Computed values

| Crystal | System | Method | Remark | Generalized coordinate change ΔQ, charge states +2/+1 [amu^½ Å] | Maximum atomic displacement between charge states +2 and +1 [Å] |
|---|---|---|---|---|---|
| silicon | (As_Si + Te_Si) complex, N↑ − N↓ equivalent to 1 μB at q = +2 and 0 μB at q = +1 | DD-r2SCAN | it has rearranged away from the named sites; the pair isn't bound at some charges | 5.86 | 0.61 |